First-principles data

WTiMo₂Te₈ in Pmm2 (at 1 GPa) was studied in HSE03+SOC, where its density of states N(E) averaged over approximately EF ± 0.4 eV equals 0.340 states/eV per atom.